We ran r2SCAN+rVV10 on monoclinic (P21/c) ZrO2 with N on 1.56% of the anion sites and F on 1.56% of the anion sites (fully relaxed Zr<sub>32</sub>O<sub>62</sub>NF supercell) (remark: not checked against measurements) and found that its shortest edge length of the pseudo-cubic unit cell is 5.141 Å, its intermediate pseudo-cubic cell parameter is 5.226 Å and its maximum pseudocubic lattice parameter is 5.306 Å.
We ran rev-vdW-DF2//r2SCAN+rVV10 on the reaction [C4H9S]* + MoO2Cl2 → Cl* + [C4H9S]MoO2Cl* at a full inhibitor layer of butanethiol (bound by BuSH → C4H9S* + ½ H2; 5.7 per nm²), less one molecule per cell, on Ru(0001) (clean surface) (1.57 nm² periodic slab model) (remark: not checked against measurements; from a constrained structure, not a true saddle; the top may be a constrained point on the way into the layer) and found that its transition-state energy relative to the separated reactants is 0.21 eV.
When r-TiO<sub>2</sub> (rutile phase) ((101) film at -1% biaxial strain, space group P21/c, the ideal rutile cell's axes, single domain at 0 K and fixed strain) is calculated with PBEsol (remark: the same calculation in r2SCAN+rVV10 missed its lab check; undoped rutile TiO2 comes out much too soft), the out-of-plane dielectric constant between fields of ±1 MV/cm is 329, the out-of-plane polarization change ΔP<sub>⊥</sub> under an applied field of 1 MV/cm is 29.02 μC cm⁻² and the out-of-plane energy storage density at 1 MV/cm is 10.47 J/cm³.
We ran r2SCAN+rVV10 on Co-doped antipolar orthorhombic Pbca HfO<sub>2</sub> with 9.38% Co on the cation sites and 4.69% charge-compensating O vacancies on the O sites (unstressed, disorder represented by a single Hf<sub>29</sub>Co<sub>3</sub>O<sub>61</sub> quasirandom cell) (remark: not checked against measurements) and found that its shortest edge length of the pseudo-cubic unit cell is 5.005 Å, its intermediate pseudo-cubic cell parameter is 5.066 Å and its maximum pseudocubic lattice parameter is 5.165 Å.
When an O atom (bonded to 1 In, 2 Ga and 1 Zn at 1.89 to 2.34 Å) in low-density a-InGaZnO<sub>4</sub> (ρ = 4.75 g/cm³) (undefected host, quenched structure no. 8) is calculated with r2SCAN (remark: such values missed their lab check; a learned potential made the glass), the ¹⁷O quadrupole coupling constant (C_Q) is 4.02 MHz and the EFG tensor asymmetry is 0.30.
When gaseous IrCl2⁻ (triplet, anion of: iridium dichloride) is calculated with ωB97X-D3(BJ), the vibrational wavenumber in the harmonic approximation (mode 1 out of 4, lowest first) is 92 1/cm, the vibrational wavenumber in the harmonic approximation (mode 2 out of 4, lowest first) is 92 1/cm, the vibrational wavenumber in the harmonic approximation (mode 3 out of 4, lowest first) is 325 1/cm and the vibrational wavenumber in the harmonic approximation (mode 4 out of 4, lowest first) is 346 1/cm.
When the Ru interstitial (Ru<sub>i</sub>) in α-Al<sub>2</sub>O<sub>3</sub> (R-3c) (μ<sub>tot</sub>(q = +3) = 1 μB, μ<sub>tot</sub>(q = +2) = 0 μB, q = +3 in a metastable atomic configuration) is calculated with HISS (remark: such barriers missed their lab check, and real ones can be far lower), the Marcus activation energy for hole capture by the defect in charge state +2 is 0.28 eV.
We ran PBEsol on wurtzite-type GaN with zinc substituted on 8.33% and hafnium on 8.33% of the cation sites ((0001) layer biaxially strained by 0%, one Ga<sub>40</sub>Zn<sub>4</sub>Hf<sub>4</sub>N<sub>48</sub> quasirandom cell, no configurational averaging) (remark: the same calculation in r2SCAN+rVV10 missed its lab check) and found that its electronic dielectric constant in the basal plane is 6.18 and its high-frequency relative permittivity ε<sub>∞</sub> along c is 6.45.
We ran r2SCAN ΔSCF on r2SCAN+rVV10 geometries on a C atom (in C13H17HfO; bonded to 3 C and Hf; one of 2 alike) of the adsorbed product of the step Si-H* + Hf(MeCp)2Me(OMe) → Si-Hf(MeCp)2(OMe)* + CH4 on (2×1)-reconstructed Si(100) surface with each dimer atom capped by one H (adsorbate coverage of 0.85 per nm²) (remark: its lab check passed, but had no case like this; the product may have lower forms) and found that its E<sub>B</sub>(C 1s) (adsorbate-free surface E<sub>vac</sub> = 0, calibrated to one experimental line) is 289.74 eV.
When reacted ClF3 (split into Cl (on Ti), 2 × F (on Ti) and HF (with H from the slab, with no bond to the surface)) on TiN(111), with a full layer of O in the places of the next N, and H on one O in three (coverage 1.08 per nm²) is calculated with r2SCAN on r2SCAN+rVV10 geometries (remark: an idealized termination; other products may be lower), the work function after adsorption is 5.98 eV.
We ran transition-state theory with Eckart tunneling on ωB97M-V//ωB97X-D3(BJ) on the gas-phase reaction HF + SiCl(OSiH3)3 → HCl + SiF(OSiH3)3 (second reactant: a molecular model of a chloride; surface modeled: silica) (remark: not checked against measurements) and found that its log10 of the high-pressure-limit rate constant (cm³ molecule⁻¹ s⁻¹) at 100 °C is -29.9, its log10 of the high-pressure-limit rate constant (cm³ molecule⁻¹ s⁻¹) at 200 °C is -26.6, its log10 of the high-pressure-limit rate constant (cm³ molecule⁻¹ s⁻¹) at 300 °C is -24.3 and its log10 of the high-pressure-limit rate constant (cm³ molecule⁻¹ s⁻¹) at 400 °C is -22.7.
When the B_Al defect in the first atomic plane of the Al-terminated (001) facet of θ-CuAl<sub>2</sub> (B moves off-site on relaxation) is calculated with BEEF-vdW on rescaled rev-vdW-DF2 geometries (remark: the same calculation in rev-vdW-DF2 missed its lab check on pure metals), the energy change on replacing one aluminum atom with boron drawn from gaseous BH<sub>3</sub> less 3/2 H<sub>2</sub>, the removed atom going to solid aluminum is 0.34 eV.
When polar orthorhombic (Pca21) HfO<sub>2</sub> with Cr on 12.5% of the cation sites and compensating vacancies on 3.12% of the O sites (unstressed, disorder represented by a single Hf<sub>28</sub>Cr<sub>4</sub>O<sub>62</sub> quasirandom cell) is calculated with LDA, the mean static k value at fixed strain is 21.2, the static dielectric constant along the long a axis at fixed strain is 19.3, the constant-strain static dielectric constant, b-axis component is 21.9 and the clamped static relative permittivity along the polar axis c is 22.4.
When a Pca2_1 HfO<sub>2</sub> (011) slab in vacuum (8 cation layers) (P ∥ c, 2 × (O → 2 F) per face, 37 Å² cell) is calculated with r2SCAN+rVV10 (remark: not checked against measurements), the mean bond length of F bound to 1 cation (at the polarization's positive face) is 1.89 Å, the mean Bader charge of F bound to 1 cation (at the polarization's positive face) is -0.66 e, the average bond length d<sub>avg</sub> of F coordinated to 2 metal atoms at the surface with positive polarization charge is 2.14 Å, the avg. Bader charge of F (CN = 2, +P surface) is -0.78 e, the average bond length d<sub>avg</sub> of F coordinated to 3 metal atoms at the surface with positive polarization charge is 2.23 Å and the avg. Bader charge of F (CN = 3, +P surface) is -0.77 e.
We ran r2SCAN+rVV10 on PbZrO<sub>3</sub> with the defect pyrochlore structure (stress-free, space group Ima2) (remark: not checked against measurements; the defect-pyrochlore cell's phonons weren't tested) and found that its average distance from Pb to its bonded neighbors is 2.291 Å, its Pb effective coordination number is 3, its average distance from Zr to its bonded neighbors is 2.095 Å and its Zr effective coordination number is 5.8.
When an O atom (bonded to 3 In at 2.06 to 2.15 Å) in a-In–Ga–Zn–O with cation ratio In:Ga:Zn = 10:1:1 (undefected host, quenched structure no. 3) is calculated with HSE06 on r2SCAN geometries (remark: such values missed their lab check; a learned potential made the glass), the ¹⁷O quadrupole coupling constant (C_Q) is 4.76 MHz.